Simulation summary

Crystal  Space group  Case  Theory  Result
Zn2AgPd(110)  #123  6.0 Å film  GGA-PBEsol  mean distance to the nearest neighbour 2.618 Å; distance between the film's outermost nuclei 4.129 Å; shortest distance between two atoms 2.559 Å
Pd2AsSe(001)  #14  8.5 Å film  r²SCAN  mean distance to the nearest neighbour 2.464 Å; distance between the film's outermost nuclei 8.357 Å; shortest distance between two atoms 2.427 Å
Bi2Ba4S(110)  #12  8.9 Å film  HSE  mean distance to the nearest neighbour 3.179 Å; distance between the film's outermost nuclei 7.753 Å; shortest distance between two atoms 2.982 Å
Ni5SrP2(010)  #71  12.9 Å film  r²SCAN  mean distance to the nearest neighbour 2.296 Å; distance between the film's outermost nuclei 11.53 Å; shortest distance between two atoms 2.149 Å
Zr3MnAl3Si2  P-62m  (10-10) surface, 11.4 Å film  r²SCAN  mean distance to the nearest neighbour 2.565 Å; distance between the film's outermost nuclei 9.989 Å; shortest distance between two atoms 2.494 Å
Hf3Si(100)  #82  10.8 Å film  r²SCAN  mean distance to the nearest neighbour 2.711 Å; distance between the film's outermost nuclei 10.04 Å; shortest distance between two atoms 2.590 Å
IrY3O(100)  #63  7.3 Å film  r²SCAN  mean distance to the nearest neighbour 2.405 Å; distance between the film's outermost nuclei 5.625 Å; shortest distance between two atoms 2.264 Å
Co3La3Sb(0001)  #176  10.6 Å film  GGA-PBEsol  mean distance to the nearest neighbour 2.485 Å; distance between the film's outermost nuclei 8.511 Å; shortest distance between two atoms 2.156 Å
Ta4Rh5In  P4/mmm  (101) surface, 8.5 Å film  r²SCAN  mean distance to the nearest neighbour 2.652 Å; distance between the film's outermost nuclei 7.708 Å; shortest distance between two atoms 2.523 Å
InIr2U2(100)  #127  11.4 Å film  GGA-PBEsol  mean distance to the nearest neighbour 2.753 Å; distance between the film's outermost nuclei 9.892 Å; shortest distance between two atoms 2.704 Å
PdCoAs6(110)  #12  8.9 Å film  GGA-PBEsol  mean distance to the nearest neighbour 2.325 Å; distance between the film's outermost nuclei 7.909 Å; shortest distance between two atoms 2.183 Å
SrYAu2Zn2  P-3m1  (11-20) surface, 4.5 Å film  r²SCAN  mean distance to the nearest neighbour 2.787 Å; distance between the film's outermost nuclei 2.884 Å; shortest distance between two atoms 2.657 Å
ordered Mg0.25Cd0.75S0.5Se0.5(11-20)  #160  6.3 Å film  HSE  mean distance to the nearest neighbour 2.502 Å; distance between the film's outermost nuclei 4.727 Å; shortest distance between two atoms 2.381 Å
Co2Mo(001)  #63  8.2 Å film  GGA-PBEsol  mean distance to the nearest neighbour 2.438 Å; distance between the film's outermost nuclei 6.125 Å; shortest distance between two atoms 2.429 Å
Sr2Cu3Al6  -  (10-10) film, about 13 Å thick (on the ordered crystal's own axes), with Au for the outermost Cu  GGA-PBEsol  mean distance to the nearest neighbour 2.600 Å; height between the outermost atoms 11.46 Å; distance from a replaced site to the nearest atom of the rest of the film 2.450 Å
CoCaSb2  -  slab model of the (101) surface, about 8 Å thick (on the ordered crystal's own axes), with P for the outermost Sb  GGA-PBEsol  mean distance to the nearest neighbour 2.543 Å; height between the outermost atoms 6.111 Å; distance from a replaced site to the nearest atom of the rest of the film 2.144 Å
Sn4CdSe5(001)  #139  14.7 Å film  r²SCAN  mean distance to the nearest neighbour 2.870 Å; distance between the film's outermost nuclei 11.67 Å; shortest distance between two atoms 2.840 Å
hafnium germanate (HfGeO4)  #125  (100)-oriented surface, 10.2 Å film  HSE  mean distance to the nearest neighbour 1.836 Å; distance between the film's outermost nuclei 9.533 Å; shortest distance between two atoms 1.773 Å
ZnCaP(110)  #12  11.2 Å film  r²SCAN  mean distance to the nearest neighbour 2.569 Å; distance between the film's outermost nuclei 10.22 Å; shortest distance between two atoms 2.339 Å
MgNaSb(101)  #129  11.8 Å film  r²SCAN  mean distance to the nearest neighbour 2.937 Å; distance between the film's outermost nuclei 11.72 Å; shortest distance between two atoms 2.735 Å
PbSnS2  P21/c  sheet, 1 layer  r2SCAN+rVV10  mean distance to the nearest neighbour 2.611 Å; height between the outermost atoms 2.949 Å; lattice constant a 5.915 Å; lattice constant b 5.919 Å
NiLaAs2(100)  #129  9.9 Å film  r²SCAN  mean distance to the nearest neighbour 2.596 Å; distance between the film's outermost nuclei 8.277 Å; shortest distance between two atoms 2.237 Å
Nb2Ta8Zr  -  slab model of the (001) surface, about 7 Å thick (on the ordered crystal's own axes), with Hf for the outermost Ta  GGA-PBEsol  mean distance to the nearest neighbour 2.800 Å; height between the outermost atoms 6.409 Å; distance from a replaced site to the nearest atom of the rest of the film 2.844 Å
Ni2Pt7(11-20)  #162  9.4 Å film  r²SCAN  mean distance to the nearest neighbour 2.619 Å; distance between the film's outermost nuclei 8.440 Å; shortest distance between two atoms 2.576 Å